| Compound | Symmetry | Case | Functional | Remark | Result |
|---|---|---|---|---|---|
| orthorhombic Y₂Ni₃MnGe₄ | C222 | Pt_Ni defect (4-fold site), 1-in-9 replacement | PBEsol+DMFT | not the ground state | maximum long-time d-shell magnetic moment in the paramagnetic phase 3.022 Bohr magnetons; largest unscreened (instantaneous) d-shell local moment 3.306 Bohr magnetons |
| CsCl-type RhIn | Pm-3m | - | PBEsol+DMFT | - | maximum long-time d-shell magnetic moment in the paramagnetic phase 0.089 Bohr magnetons; largest unscreened (instantaneous) d-shell local moment 1.143 Bohr magnetons |
| tetragonal Tl₂MnCl₂Br₄ | I4/mmm | (101) surface, thickness t = 22.8 Å | PBEsol+DMFT | - | maximum long-time d-shell magnetic moment in the paramagnetic phase 3.334 Bohr magnetons; largest unscreened (instantaneous) d-shell local moment 3.541 Bohr magnetons |
| tetragonal MnFe₂ZnN | P4/mmm | - | PBEsol+DMFT | - | maximum long-time d-shell magnetic moment in the paramagnetic phase 2.988 Bohr magnetons; largest unscreened (instantaneous) d-shell local moment 3.276 Bohr magnetons |
| Fe3PtNi8 | P2/m | - | PBEsol+DMFT | - | maximum long-time d-shell magnetic moment in the paramagnetic phase 2.584 Bohr magnetons; largest unscreened (instantaneous) d-shell local moment 2.790 Bohr magnetons |
| Sc₆MnAs₂ | - | slab cut parallel to the (101̄0) plane, ca. 12 Å thick, in the ordered crystal's own setting | PBEsol+DMFT | - | maximum long-time d-shell magnetic moment in the paramagnetic phase 0.266 Bohr magnetons; largest unscreened (instantaneous) d-shell local moment 2.059 Bohr magnetons; quasi-particle mass in units of the bare band mass 1.044 |
| orthorhombic MgZrNi₂ | Amm2 | (010) surface, thickness t = 6.7 Å | PBEsol+DMFT | - | maximum long-time d-shell magnetic moment in the paramagnetic phase 0.095 Bohr magnetons; largest unscreened (instantaneous) d-shell local moment 1.005 Bohr magnetons; quasi-particle mass in units of the bare band mass 1.177 |
| Mg2CuAs2O8 | P-1 | (001) surface, 6.2 Å film | PBEsol+DMFT | - | maximum long-time d-shell magnetic moment in the paramagnetic phase 0.862 Bohr magnetons; largest unscreened (instantaneous) d-shell local moment 0.940 Bohr magnetons |